Calculated properties

| Formula | Space group | System | Theory | Strain energy per atom [meV atom⁻¹] | Half-trace of the in-plane stress tensor (compression negative) [GPa] |
|---|---|---|---|---|---|
| SnCaS₂ | P4/mmm | ε_biax = +3% in the (001) plane | DFT-HSE06 | 17.58 | 3.709 |